According to DD-RSH-CAM, the K_i defect in cubic Sc2O3 (Ia-3) has a closest potassium–oxygen distance, charge state +1 of 2.33 angstrom and a closest potassium–oxygen distance, charge state 0 of 2.31 angstrom. According to DD-RSH-CAM, K on Zr's site in Pb2ZrTiO6 (R3m) (remark: this charge state isn't settled) has a closest potassium–oxygen distance, charge state +1 of 2.39 angstrom, a displacement of K from the lattice site in charge state +1 of 0.61 angstrom, a closest potassium–oxygen distance, charge state 0 of 2.44 angstrom, a displacement of K from the lattice site in charge state 0 of 0.84 angstrom, a closest potassium–oxygen distance, charge state -1 of 2.47 angstrom and a displacement of K from the lattice site in charge state -1 of 0.85 angstrom. At the DD-RSH-CAM level, the K_Zr defect in HfZrO4 (P21) (chemically ordered alloy) (remark: this charge state isn't settled) shows a closest potassium–oxygen distance, charge state +3 of 2.34 angstrom and a displacement of K from the lattice site in charge state +3 of 0.72 angstrom.